the third transition state in the aqueous cleavage of the Sc-O bond of Sc(OH)2(H2O)-OSi(OH)3 (a cluster model of a silicate of Sc) by F⁻, 3 further explicit waters, etchant at 1 mol/L, a path on which the metal first binds the new group; at this point: Sc-O breaks
functional: B3LYP-D4/C-PCM
d(Sc–O) for the bond to the leaving group: 3.013 Å
magnitude of the imaginary vibrational frequency: 52 1/cm